First-principles data

One impact of a neutral 50 eV Ar atom on (101) surface of α-cristobalite (SiO2) with 4.9 F nm⁻² (perpendicular incidence, path 0.67 Å from F lying 0.9 Å above the top and 1.21 Å from Si lying 0.6 Å below the top, slab temperature 0 K, at the time of largest force on the projectile) was studied in r2SCAN+rVV10 on r2SCAN geometries (remark: not checked against measurements; one trajectory, not a mean), where its potential energy (relative to the slab at rest and the projectile far away) equals 15.97 eV.
the reaction Ru(Me-amd)2(CO)2* → Ru(CH3NC(CH3)NCH2)(Me-amd)(CO)2* + H* on Ru(0001) precovered with 13.2 Al per nm² (1.59 nm² cell, Me-amd: N,N'-dimethylacetamidinate) was studied in harmonic transition-state theory on r2SCAN+rVV10//rev-vdW-DF2 (remark: the same calculation in rev-vdW-DF2 missed its lab check on clean surfaces' barriers; the barrier may be too high, as the path starts above the reactants' lowest state; the surface itself rearranges; the layer rearranges into a higher form than its reference, and a lower one may exist; the search may have missed a lower arrangement of the layer; may be too fast, as any rise to the separated fragments isn't counted), where its log10 of the forward rate constant in s⁻¹ (200 °C) equals -5.7, its log10 of the forward rate constant in s⁻¹ (300 °C) equals -2.5, its log10 of the forward rate constant in s⁻¹ (400 °C) equals -0.3 and its log10 of the reaction probability per collision from the gas (300 °C) equals -4.6.
Within PBEsol on HSE06 geometries, the V_N–Ca_Al center in AlN (charge +1, spin 1/2, about Cs symmetry, nucleus: Ca with 4 N at 2.19 to 2.87 Å, part of the defect, 3.11 Å from the atom with the most spin) (remark: the isotropic part lacks core polarization) is found to have an isotropic ⁴³Ca hyperfine coupling a of -48.1 MHz and an axial ⁴³Ca hyperfine coupling b (A∥ = a + 2b) of -6.72 MHz.
a Si vacancy near the interface of pseudomorphic Si on Si0.75Ge0.25(001) (2.0 Å into the Si from interface 1, at a site bonded to 4 Si) was studied in TASK (remark: one site in one model; a nearby site is lower; a lower state of another sort isn't counted; the same calculation in HSE06 missed its lab check), where its transition level above valence band of Si0.75Ge0.25 (0/-1) equals 0.42 eV and its transition level above valence band of Si0.75Ge0.25 (-1/-2) equals 0.57 eV.